LiFeS$_{2}$ in I4$_{1}$/amd was studied in DFT (r2SCAN) (remark: doubtful: it includes the strain energy of another functional's geometry), where its ΔH$_{f}$ equals -0.73 eV atom⁻¹.
Within DFT-PBEsol, PuCo2Si2 in Fmmm is found to have a magnetic moment per atom of 0.00 μB/atom.